Within r2SCAN, Pt<sub>2</sub>NiGe (Fmmm) is found to have a theoretical bandgap of 0.00 eV.

ordered Sn<sub>0.5</sub>Ge<sub>0.5</sub>O<sub>2</sub> (Cmmm) was studied in r2SCAN (remark: no self-trapped carrier was found), where its stabilization energy due to electron self-trapping equals 0.00 eV and its E<sub>ST</sub> (electron localised on a metal or metalloid) equals 0.00 eV.